crystal & symmetry & theory & remark & magnetic moment [μ_B/atom] \\
\hline
TiCoPdAl & F-43m & r²SCAN+rVV10 & - & 0.0 \\
Fe$_7$ZnC & I$\bar{4}$m2, #119 & r2SCAN meta-GGA & - & 2.0 \\
KHPO$_3$F & P2$_1$, #4 & r²SCAN+rVV10 & - & 0.0 \\
BaGe$_2$As$_2$ & P4$_2$mc, #105 & r2SCAN meta-GGA & - & 0.0 \\
Rb$_5$KO$_3$ & Amm2, #38 & r2SCAN meta-GGA & - & 0.0 \\
Cr$_2$UO$_6$ & Fddd, #70 & r²SCAN+rVV10 & - & 0.0 \\
PbPdTe & P2$_1$3, #198 & r²SCAN+rVV10 & - & 0.0 \\
(BrCl)(Cl2)(ICl3) & P1 & rev-vdW-DF2 & - & 0.0 \\
PbOs$_2$O$_6$ & R$\bar{3}$m, #166 & r2SCAN meta-GGA & - & 0.0 \\
Mo$_4$As$_2$Se$_{11}$ & P3, #143 & r²SCAN+D4 & - & 0.0 \\
Ru2TaSn & Fm-3m & GGA-PBE & - & 0.1 \\
BiTeCl & P6$_3$mc, #186 & GGA-PBE & - & 0.0 \\
TaOBr$_3$ & P4$_2$/mnm, #136 & r²SCAN+rVV10 & - & 0.0 \\
Na$_2$BeF$_4$ & Fddd, #70 & GGA-PBE & - & 0.0 \\
Au$_5$Hg$_2$P$_6$ & C2/m, #12 & r²SCAN+rVV10 & - & 0.0 \\
MgAl$_2$O$_3$(TeO$_3$) & R$\bar{3}$, #148 & r²SCAN+rVV10 & - & 0.0 \\
ScPt2Cu & Fm-3m & r2SCAN meta-GGA & - & 0.0 \\
KI$_7$O$_{18}$ & P3, #143 & r²SCAN+rVV10 & - & 0.0 \\
Ni$_7$In$_2$Si$_8$O$_{26}$ & P1, #1 & HSE06 hybrid DFT & - & 0.1 \\
LaPtCu & P6$_3$/mmc, #194 & r2SCAN meta-GGA & - & 0.0 \\
N$_2$IO$_6$Br & P1, #1 & r²SCAN+D4 & - & 0.0 \\
Ba$_2$NiMnO$_6$ & R$\bar{3}$m, #166 & r2SCAN meta-GGA & the magnetic order is undecided & 0.3 \\
Rb$_2$MoO$_4$ & C2/m, #12 & GGA-PBE & - & 0.0 \\
BaGdCuTe3 & Cmcm & r2SCAN meta-GGA & - & 0.0 \\